Calculated properties

Crystal	Symmetry	System	Method	Result
AsSSc	P3m1	-	r2SCAN	compression modulus 27 GPa
KCoMn2O6	P-1	-	r²SCAN+U	modulus of rigidity (G) 50 GPa; tensile modulus 132 GPa
HfO4Sn	Cmmm	temperature: 300	HSE06	c-axis lattice thermal conductivity at 300 K from the Boltzmann transport equation with HSE06 47.67 W/(m K)
Nb4NiZr4	C2/m	-	anisotropic Eliashberg theory in r²SCAN	superconducting transition temperature from anisotropic Eliashberg theory in r2SCAN, including any correction for spin-orbit coupling 13.8 K
AlGaIn2SiTe4	P1	-	HSE06	computed Eg 1.95 eV
As2Cd2Mg	P4_2/nmc	temperature: 300	Boltzmann equation in r²SCAN+rVV10	Tr(κL)/3 at 300 K from DFT (r2SCAN) and the Boltzmann transport equation 1.12 W/(m K); smallest principal value of the lattice thermal conductivity tensor at 300 K from the Boltzmann transport equation with r²SCAN 1.12 W/(m K); anisotropy factor κ_lat(max)/κ_lat(min) at T = 300 K from the BTE with the r2SCAN meta-GGA 1.01; mean relative phonon linewidth at 300 K (dispersion-corrected r2SCAN) 3.5 %; relative coherence contribution to the lattice thermal conductivity at 300 K (dispersion-corrected r2SCAN) 21 %
GeN	Cmc2_1	-	DD-r²SCANH with spin-orbit coupling	computed Eg 2.35 eV
Bi6O12W	R-3	temperature: 900, bands: hse06, carriers: electrons, doping: 19	r²SCAN's bands fitted to HSE06's (with spin-orbit coupling)	SOC-included HSE06 gap of the input bands 2.83 eV